[HSE06 (partly with r2SCAN force constants) + T-matrix and Boltzmann transport] 3C-silicon carbide (F-43m), Si-site Nb, +1 charge state, 1 × 10²⁰ defects per cm³, excluding phonon scattering by free carriers (remark: the same calculation in r2SCAN missed its lab check on dopants that give free carriers; the defect's scattering is probably a little low; from a small supercell, whose images affect the defect strongly): average inverse phonon lifetime due to defects at 2 THz = 0.70 ns⁻¹, average inverse phonon lifetime due to defects at 3 THz = 5.7 ns⁻¹, average inverse phonon lifetime due to defects at 4 THz = 47 ns⁻¹, average inverse phonon lifetime due to defects at 6 THz = 280 ns⁻¹, average inverse phonon lifetime due to defects at 8 THz = 100 ns⁻¹, average inverse phonon lifetime due to defects at 12 THz = 67 ns⁻¹